DFT results

* trigonal CsHgBiF₆ in #149: PBEsol lowest zone-center optical phonon frequency (negative if imaginary) 17.72 1/cm
* tetragonal FePt₂Ga in #139: PBEsol+DMFT maximum dynamically screened moment of a d shell in the paramagnetic state 2.685 Bohr magnetons, largest equal-time local magnetic moment of any d shell 2.844 Bohr magnetons
* rhombohedral Li₂MgZnN₂ in #160, neutral magnesium vacancy (VMg), supercell size: 24 atoms, reference: pure elements: LDA (remark: doubtful: it includes the strain energy of another functional's geometry) formation energy E_f 4.46 eV
* TiWAl6 in C2/m, Hf substituting for Ti, 1 in 6: r2SCAN near-Fermi-level density of states (DOS, window half-width ≈ 0.4 eV) 0.252 states/eV per atom
* orthorhombic ZrPdSb in #62, neutral palladium on the zirconium site (PdZr), supercell size: 24 atoms, reference: pure elements: LDA (remark: doubtful: it includes the strain energy of another functional's geometry) formation energy E_f 1.51 eV
* Nb4NiInC2 in P-6m2: HSE06 (remark: doubtful: it includes the strain energy of another functional's geometry) heat of formation -0.48 eV per atom
* AgIn3P2Te2 in P-4m2, Ge substituting for P, 1 in 8: mBEEF (remark: doubtful: the cell isn't fully relaxed) substitution energy 1.00 eV
* tetragonal Co₅Si in #123, (101)-oriented surface, 7.4 Å thick layer: LDA vacuum work function 4.53 eV
* orthorhombic K₂PtSb₂ in #63, (010)-oriented surface, 14.5 Å thick layer: HSE06 E_vac − E_VBM 2.92 eV
* orthorhombic ZnAg₂SiS₄ in #42: mBJ onset energy of strong light absorption (abs. coeff. 10/μm) 3.924 eV, optical reflectance for 589 nm light 16.25 %, 589 nm refractive index 2.350, k (589 nm) 0.000, 193 nm refractive index 2.274, k (193 nm) 1.280
* Co2PdNi in P-6m2: PBEsol near-Fermi-level density of states (DOS, window half-width ≈ 0.4 eV) 1.098 states/eV per atom, electron spin polarization in an energy window around EF -62.00 %, largest single-site spin moment (m_max) 1.792 Bohr magnetons
* Y4Ag3Zn in P4/mmm, (110) surface, 12.6 Å film: r2SCAN specific surface energy 1.12 J m⁻²
* rhombohedral KBa₂O₆I in #148, neutral potassium on the barium site (KBa), 30 atoms/cell: BEEF-vdW total magnetic moment per cell 1 Bohr magnetons, largest single-site spin moment (m_max) 0.118 Bohr magnetons
* orthorhombic Sc₃Ga₂N₅ in #71, (010)-oriented surface, 6.7 Å thick layer: PBEsol specific surface energy 1.10 J m⁻²
* Mg2Zn5S6Se in R3m, Cu substituting for Zn (site 5 of 5), 1 in 15: PBEsol substitution energy 1.82 eV
* tetragonal Ti₃Mo₂Al in #123, neutral titanium on the molybdenum site (TiMo), supercell size: 24 atoms, reference: pure elements: vdW-DF3-opt1 (remark: doubtful: it includes the strain energy of another functional's geometry) formation energy E_f 0.19 eV
* Ba2Pd6AlSb in R-3m: PBEsol near-Fermi-level density of states (DOS, window half-width ≈ 0.2 eV) 0.352 states/eV per atom, G_VRH 15.00 GPa, Young's modulus (Voigt–Reuss–Hill average) 42.44 GPa, c11 134.4 GPa, c12 70.56 GPa, c13 59.74 GPa
* keatite (silicon dioxide), substitutional sulfur impurity at the oxygen site (SO) (site 1 of 3), on 1 of 24 sublattice sites: r2SCAN substitution energy 3.74 eV
* monoclinic Zn₂Sn₂AsSb₃ in #5, substitutional lead impurity at the tin site (PbSn), on 1 of 8 sublattice sites: HSE06 (remark: doubtful: the k-points may have missed a band edge, or a crossing of bands) calculated maximum gap around the Fermi energy 0.313 eV, calculated ε(lowest unoccupied) − ε(highest occupied) 0.313 eV
* WMoCrC3 in Amm2: LDA near-Fermi-level density of states (DOS, window half-width ≈ 0.4 eV) 0.268 states/eV per atom
* Ir₃Rh, (111) slab, thickness ≈ 9 Å, Co substituted for the outermost Rh: r2SCAN (remark: doubtful) vacuum work function 5.43 eV
* Fe3Co5 in P4mm, Mo substituting for Fe (site 1 of 3), 1 in 12: r2SCAN+rVV10 (remark: doubtful: it includes the strain energy of another functional's geometry) substitution energy 1.49 eV
* orthorhombic Ag₂CuAl₂ in #44, (010)-oriented surface, 5.6 Å thick layer: PET-OMat-S (machine-learned potential) specific surface energy 1.08 J m⁻²
* monoclinic CdSn₆ZnO₈ in #6, neutral tin vacancy (VSn) (site 6 of 6), 32 atoms/cell: r2SCAN near-Fermi-level density of states (DOS, window half-width ≈ 0.4 eV) 0.128 states/eV per atom